Calculations on the reaction Si-H* + RuO4 → Si-(RuO4·H)* on dimerized (100) face of Si₀.₅Ge₀.₅ (2×1 reconstruction, every dimer atom singly H-terminated) (1.22 nm² supercell) with r2SCAN+rVV10 (remark: one random arrangement of the alloy) yield a H–O bond length of the newly formed bond in the product of 0.97 Å and an O–Si bond length of the newly formed bond in the product of 1.65 Å.

With HSE06-D3(BJ)//r2SCAN+rVV10, we obtain for the reaction [C4H9S]* + MoO2Cl2 → Cl* + [C4H9S]MoO2Cl at a full inhibitor layer of butanethiol (bound by BuSH + OH* → C4H9S* + H2O; 5.5 per nm²), less one molecule per cell, on hydroxyl-covered wurtzite ZnO(0001) (bridging OH coverage 5.6 nm⁻²) (1.44 nm² supercell) (remark: not checked against measurements; from a constrained structure, not a true saddle; the polar slab has an unscreened field; the top may be a constrained point on the way into the layer) a TS energy relative to separated reactants of 0.19 eV.

With transition-state theory on rev-vdW-DF2//r2SCAN+rVV10, we obtain for tricarbonyl(cycloheptatriene)molybdenum adsorbed on a full inhibitor layer of 3-hexyne (bound by hexyne → C6H9* + ½ H2; 2.8 per nm²), less one molecule per cell, on TiN(100) (clean surface) (at a gas pressure of 10 Pa, in a 1.78 nm² simulation cell) (remark: not checked against measurements; its electronic state is in doubt; with estimated vibrations) a log10 of the equilibrium fractional coverage of the molecular (non-dissociated) precursor state at 250 °C, ignoring its reactions of -7.0.

Calculations on the reaction Mo(NtBu)2(NMe2)* + H2 → MoH(NtBu)2* + HNMe2 on β-Si3N4(0001) with 6.0 OH and 6.0 NH per nm², carrying the product of O-H* + Mo(NtBu)2(NMe2)2 → O-Mo(NtBu)2(NMe2)* + HNMe2 (at a gas pressure of 10 Pa, in a 1.50 nm² simulation cell) with transition-state theory on r2SCAN+rVV10 (remark: not checked against measurements; the adsorbed and transition states count from slightly different forms of the surface; the precursor's own reaction is doubtful; the reference surface relaxed to a lower form; the slab has a lower form) yield an Ea(from adsorbed state, 250 °C) in the Arrhenius rate law of 1.39 eV, a lg(A/s⁻¹) for the forward reaction of the adsorbed reactant, T = 250 °C of 10.5 and a log10[k(250 °C)/s⁻¹] for the adsorbed precursor state reacting of -3.0.